Simulation summary

compound  symmetry  system  theory  remark  result  lab value
monoclinic AcLuO2Se  C2/m  -  MACE-MPA-0+D3(BJ) (machine-learned potential)  -  atomic volume 18.9 Å³/atom  -
stannite Cu2HgGeS4  I-42m  -  revTPSS  doubtful: it includes the strain energy of another functional's geometry  formation energy from the elements -0.21 eV per atom  -
monoclinic K2ThGeSeS3  Pm  lattice fixed to that of K2ThSnSeS3  r2SCAN  without LO-TO splitting  highest phonon wavenumber at q = 0 (without LO–TO splitting) 282 cm-1  -
orthorhombic TiNbFe intermetallic  Imma  -  PET-OMat-S (machine-learned potential)  -  softest optical mode frequency at q = 0 (negative if unstable) 57.05 cm-1  -
alpha-WO3  P4/nmm  -  r2SCAN  -  formation energy from the elements -2.30 eV per atom  WO3 (P21/c): formation enthalpy = -201.45 kcal/mol, or -2.1839 eV/atom (298 K, yellow form)
orthorhombic GaAlPSb  Pmm2  -  PBEsol  -  isotropic aggregate VS 2.955 km s⁻¹; Debye temperature from elastic constants 337.8 K  -
rhombohedral scandium zinc indium oxide (ScZn3InO6)  R3m  -  r2SCAN  -  lattice constant a 3.357 angstrom; length of lattice vector c 41.91 angstrom; crystallographic density Dx 5.505 g/cm3; avg. NN distance rNN 1.989 angstrom; shortest O nearest-neighbour distance 1.938 angstrom; distance from oxygen to the furthest atom in its first coordination sphere 2.200 angstrom  -
tetragonal Cs5CuO2Te  P4/mmm  -  PBEsol  without LO-TO splitting  highest phonon wavenumber at q = 0 (without LO–TO splitting) 608 cm-1  -
ScZnAlO4  R3m  -1.2% uniaxial strain along [0001]  HSE06+BSE  -  ground-state direct-exciton binding energy 0.483 eV; spectral position of the lowest-energy bright exciton 4.650 eV; refractive index at 589 nm including excitonic effects 2.001  -
orthorhombic HfVPt2 intermetallic  Imma  -  r²SCAN+SOC  -  formation energy from the elements -0.62 eV per atom  -
tetragonal YAsTe  P4/nmm  -  AM05  -  atomic volume 24.1 Å³/atom  -
monoclinic Ca2CdPd2 intermetallic  C2/m  -  PBEsol  -  atomic volume 22.0 Å³/atom  -